When a Ge dangling bond (backed by two Si and one Ge) with N in place of the Ge near the interface of SiO2 on relaxed Si0.25Ge0.75(001) (distance from interface 1 into the Si0.25Ge0.75: 0.9 Å) is calculated with HISS (remark: one site in one model; shallow levels aren't counted), the stable charge with the Fermi level at the VBM of Si0.25Ge0.75 is 0.00 e and the stable charge with the Fermi level at the CBM of Si0.25Ge0.75 is -2 e.